Cd3SSe2 (Cmc2_1, No. 36); AM05 (remark: doubtful: it includes the strain energy of another functional's geometry); ΔH_mix relative to CdS (P63mc) and CdSe (P63mc) 2.230 meV/atom